First-principles data

Crystal; Symmetry; Functional; r2SCAN Eg w/o SOC [eV]
FrSbCl6; C2/c; DFT (r2SCAN); 2.50